With LAK ΔSCF on r²SCAN geometries, we obtain for an O atom (neighbours Ga at 1.86 Å (which has 4 O), Ga at 1.88 Å (4 O), In at 2.20 Å (5 O); 2.41 Å from the defect) at an O vacancy (charge +2; the missing O was bonded to 2 Ga and 1 Zn; nearest metals Ga at 1.6 Å, Zn at 1.9 Å, Zn at 2.5 Å, Ga at 2.8 Å and Zn at 3.1 Å) in InGaZnO4 (amorphous) (remark: not checked against measurements; a learned potential made the glass; includes a lasting rearrangement of the glass; without the cell's charged background, about 0.2 eV higher per unit of positive charge) a core-electron binding energy shift ΔCEBE of O 1s from the O mean in the defect-free film of 0.52 eV.